First-principles data

tetragonal KAgCl2 (potassium dichloroargentate) (P-4m2) by PET-MAD-S 1.6 (machine-learned potential) (remark: doubtful) → E_f -1.40 eV/atom
monoclinic ordered Ca2Zn0.5Cd0.5As2 (Cm) by PBEsol → E_f -0.97 eV/atom
half-Heusler HfPtPb by rSCAN → E_f -0.79 eV/atom
orthorhombic CaB2Te4 (Cccm) by HSE06 → E_f -0.31 eV/atom
rhombohedral Ag2GeTeO6 (R3) by PBEsol → E_f -0.93 eV/atom
orthorhombic TiPd3Au2 (Cmmm) by RPA@PBEsol (remark: doubtful: it includes the strain energy of another functional's geometry) → E_f -0.45 eV/atom
monoclinic In3Ga4NAs6 (Cm) by PET-OMat-S (machine-learned potential) → E_f -0.21 eV/atom
orthorhombic Ga3B2As5 (Imm2) by PET-MAD-S 1.6+D3(BJ) (machine-learned potential) → E_f -0.19 eV/atom